First-principles data

compound; system; method; remark; NQCC C_Q for ¹⁷O [MHz]; electric field gradient asymmetry parameter
amorphous In-Ga oxide (In:Ga = 2:1); O atom (bonded to 1 In and 2 Ga at 1.83 to 2.13 Å), defect-free, quenched sample 1; r2SCAN; "such values missed their lab check; a learned potential made the glass"; 5.81; 0.02